At the PBEsol+D3(BJ) level, AlBPSb (R3m, no. 160) shows an electron effective mass of 0.31 mₑ. At the r2SCAN+rVV10 level, HfSSe (R3m, no. 160) shows a K$_0$ of 41 GPa. According to GGA-PBEsol, Al5P4As (Imm2) (-2% uniaxial strain along [100]) has a directional harmonic mean hole mass ⟨1/m$_h$*⟩⁻¹ of 0.416 mₑ, a strain energy of 3.278 meV atom⁻¹ and a uniaxial stress (+ tensile, − compressive) of -2.487 GPa. According to GGA-PBE, MgSO4 (Cmcm) (+1.8% shear strain between [010] and [100]) has an avg. NN distance r$_{NN}$ of 1.574 Å, a distance from oxygen to the closest atom in its first coordination shell of 1.465 Å and a maximum first-shell O–neighbour separation r$_{max}$ of 1.513 Å. According to r²SCAN, IrRb$_2$F$_6$ (P$\bar{3}$m1, no. 164) has a total magnetic moment per atom of 0.1 Bohr magnetons per atom. According to DFT-LDA, PdRuGe (P4/nmm, no. 129) (remark: doubtful: it includes the strain energy of another functional's geometry) has a ΔH$_f$ of -0.1 eV atom⁻¹. According to GGA-PBE, a sheet of SnPt2Se6 has an ionization potential (IP) of 5.5 eV. According to GGA-PBEsol, WC-type VN (P$\bar{6}$m2, no. 187) (remark: without LO-TO splitting) has a highest optical phonon frequency at Γ of 609 cm⁻¹. At the DFT-LDA level, GeBi3SbTe7 (P3m1) (at 4 GPa) (remark: doubtful: the gap is so narrow that the bands may be inverted) shows a directional harmonic mean hole mass ⟨1/m$_h$*⟩⁻¹ of 0.023 mₑ. According to AM05, ordered Mo$_{0.5}$W$_{0.5}$N (P4/mmm, no. 123) has a V/N of 10 A^3/atom. According to GGA-PBEsol, Mg$_3$SbBi (P3m1, no. 156) ((0001)-plane biaxial strain: +1.6%) has a V/N of 27 A^3/atom. At the HSE06@PBE level, orthorhombic perovskite TaNaO$_3$ (Pnma, no. 62) (under uniaxial strain of -2% in the [001] direction) shows a calculated minimum direct band gap of 4.432 eV. When unstrained TaNaO3 (orthorhombic, Pnma) is measured, the band gap is 4.1 eV (direct).